According to derived from HSE06, and from the study of a defect (r2SCAN, against HSE06's band edges), a hydrogen interstitial in La3TaO7 [Pnma] has a formation energy of H⁺ with the Fermi level at the H donor level of 1.68 eV.